Crystal & Symmetry & System & Functional & Remark & Result \\
\hline
non-crystalline TiO$_{2}$ with 4.1 surface OH groups per square nanometer & - & (dimethylamino)trimethylsilane adsorbed, 1.46 nm² cell & r2SCAN+rVV10 & one patch of a glass that a learned potential made & adsorption-induced change in cell dipole moment, positive with the positive end outward 0.48 e Å; adsorption-energy ZPE correction 0.09 eV; ΔS$_{ads}$^harm at 250 °C, 1 bar -210 J/(mol K) \\
bare amorphous InGaZnO$_{4}$ substrate & - & C atom (in C2H5; bonded to 3 H and C) of reacted GaEt3 (split into C4H10Ga (on O) and C2H5 (on Ga)), coverage 0.86 per nm² & r2SCAN on r2SCAN+rVV10 geometries & one small patch, and a learned potential made the glass; other products may be lower & Q$_{Bader}$ of C (ground state) 0.04 e; Bader atomic charge q(C) in the core-hole final state, hole charge counted -1.10 e; Bader electron gain ΔN of the adsorbate in response to core ionization (overestimates the transferred charge) 0.20 \\
methylated a-SiO$_{2}$ (SiOCH model) with 2.8 Si-CH$_{3}$ and 1.4 OH per nm² & - & reaction O-H* + Si2Cl6 → O-Si(SiCl3)Cl2* + HCl, 1.45 nm² cell, gas at 10 Pa & transition-state theory on optB88-vdW//r2SCAN+rVV10 & r2SCAN+rVV10 missed its lab check on sticking probabilities; one patch of a glass that a learned potential made; the slab may have a lower form & Arrhenius activation energy E$_{a}$ with the adsorbed state as initial state, T = 250 °C 0.83 eV; log10 of the rate constant from the adsorbed state in s⁻¹ at 250 °C 2.9; log10(k$_{rev}$/s⁻¹) at 250 °C 0.3; log10 of the fraction of impinging molecules that react at 250 °C -7.8 \\
Cu2O & Pn-3m & Sn on Cu's site & DFT-HSE06 & - & d$_{min}$(Sn–O), q = +1 2.20 angstrom; distance of the Sn atom from the lattice site, charge +1 0.04 angstrom; d$_{min}$(Sn–O), q = 0 2.27 angstrom; distance of the Sn atom from the lattice site, charge 0 0.01 angstrom; d$_{min}$(Sn–O), q = -1 2.30 angstrom; distance of the Sn atom from the lattice site, charge -1 0.01 angstrom \\
a layer of atomic O on the Si-terminated tetragonal MoSi2(112) surface & - & 4.8 O atoms/nm² & BEEF-vdW on rescaled rev-vdW-DF2 geometries & the same calculation in rev-vdW-DF2 missed its lab check on pure metals & mean adsorption energy per O atom (O taken from gaseous H2O minus H2, negative if exothermic) -0.96 eV \\
Σ7 (321)[-111] symmetric tilt grain boundary in fcc Al & - & pulled along its normal at 0 K with the lateral lattice held, 52-site bicrystal 4.9 Å across at its narrowest with boundaries 14 Å apart, 450 eV cutoff, strain counted from the clean bicrystal's length & DFT-r2SCAN & - & distance between the Al-Al neighbours that the load stretches most (at the highest stress) 4.41 Å; radius of the largest void, to the nearest nucleus (at the highest stress) 2.4 Å; largest lateral slip between neighbouring atoms (at the highest stress) 0.7 Å \\
titanium interstitial in amorphous TiSi & - & relaxed from the largest voids, mean over sites & PBEsol on r2SCAN geometries & the same calculation in r2SCAN missed its lab check; a learned potential made the glass; single hops understate the barrier to diffusion & single-hop diffusion barrier, easiest hop 1.33 eV; solution energy at the transition state of the lowest-barrier hop (bulk Ti reference) 1.13 eV \\
H–Si(111) (one Si–H bond per top-layer atom) & - & reacted H2O2 (split into 2 × OH (on Si)), coverage 0.87 per nm² & r2SCAN on r2SCAN+rVV10 geometries & other products may be lower & ΔE$_{vac}$ relative to the adsorbate-free surface -0.04 eV \\
wurtzite Al$_{0.75}$Sc$_{0.25}$N(0001) thin-film capacitor with its top and bottom W(110) electrodes shorted together & - & 8 cation planes thick, ordered alloy with zigzag chains of the rarer cation, bcc W strained to fit the film, abrupt single-domain model, at the interface that the polarization points toward & r2SCAN+rVV10 & not checked against measurements; the electrode is strained by up to 6.7% & surface density of contacts between the film's Sc and the electrode's W 12.5 per nm²; min. contact length (film Sc to electrode W) 2.85 angstrom; average Sc(film)–W(electrode) bond length 3.35 angstrom \\
2×1-reconstructed clean Si(001) & - & reaction Si2H6(g) → Si2H5* + H* (dissociative adsorption; Si2H5 goes to the P atom and H to the Si atom) at the two atoms of one dimer (bare Si and bare P), 2.36 nm² cell & transition-state theory on rev-vdW-DF2//r2SCAN+rVV10 & r2SCAN+rVV10 missed its lab check on barriers & log10[k(800 °C)/s⁻¹], starting from the adsorbed state 9.6; log10[k(1000 °C)/s⁻¹], starting from the adsorbed state 10.0 \\
breakup of free In(CF$_{3}$)$_{3}$⁺ into the CF$_{3}$⁺ fragment ion and its neutral partner In(CF$_{3}$)$_{2}$ & - & - & ωB97M-V//ωB97X-D3(BJ) & not checked against measurements & dissociation energy at 0 K 1.67 eV \\
beta-Si3N4 & P63/m & P on Si's site next to interstitial O, in its lowest form at each charge & DFT-r2SCAN & the supercell may bias an open shell's anisotropy; not checked against measurements & dE_f/dε for biaxial strain in the (001) plane, tension positive, q = 0 -231 meV/%; dE_f/dε for uniaxial stress ∥ [100] (ε > 0 in tension, q = 0, min. over orientations) -93 meV/%; strain sensitivity of the defect formation energy under [100] uniaxial tensile stress, signed maximum over orientations (q = 0) -41 meV/% \\
In-Ga-Zn oxide (amorphous, 3:1:2 metal atomic ratio) & - & O atom (bonded to 3 In; 3.81 Å from the defect) at an O vacancy (charge 0; the missing O was bonded to 3 In; nearest metals In at 1.8 Å, In at 1.8 Å, In at 2.1 Å, Ga at 3.6 Å and Zn at 3.7 Å) & HSE06 on r2SCAN geometries & such values missed their lab check; a learned potential made the glass & NQCC C_Q for ¹⁷O 4.28 MHz \\
W(001)/o-Hf$_{0.5}$Zr$_{0.5}$O$_{2}$/W(001) capacitor with an excess of 6.0 O/nm² & - & Zr atom (bonded to 7 O at 2.08 to 2.25 Å and 1 H at 2.38 Å; bonded to the added H; 2.7 Å into the orthorhombic Hf0.5Zr0.5O2 from the electrode's outer plane that the polarization points towards) at interstitial H (0.4 Å outside the electrode's outer plane that the polarization points towards) in a stack & PBEsol ΔSCF on r2SCAN geometries & atoms' shifts narrowly missed their lab check; one small model of the interface; the stack has a lower, rebuilt form; a final state screened by an electron from the metal, up to 1 eV under the poorly screened one; the oxide's binding energies are probably too high & shift in Zr 3d core-electron binding energy (CEBE) on going from ZrF$_{4}$ gas (vacuum-level zero) to the solid (Fermi-level zero) -9.31 eV \\
amorphous In-Ga-Zn oxide (In:Ga:Zn = 1:3:2) & - & Ga atom (bonded to 4 O at 1.82 to 1.86 Å) (the 2nd highest in coupling of 3 such), defect-free, quenched sample 7 & DFT-r2SCAN & such values missed their lab check; a learned potential made the glass & gallium-71 quadrupolar coupling C_Q -12.7 MHz; quadrupole asymmetry parameter η 0.21 \\
Hf-doped rutile TiO$_{2}$ (1 Hf replacing Ti in 8 formula units) & - & (101) film clamped to the lattice of RuO2, space group P-1 & r2SCAN+rVV10 & not checked against measurements; for one orientation of the dopants & mean distance between titanium and its coordinating neighbours 1.944 angstrom; smallest nearest-neighbor distance around Ti 1.895 angstrom; effective number of neighbours coordinating titanium 5.9; maximum displacement d$_{max}$ of Ti from its ideal site 0.10 angstrom; mean distance between hafnium and its coordinating neighbours 2.044 angstrom; smallest nearest-neighbor distance around Hf 2.021 angstrom \\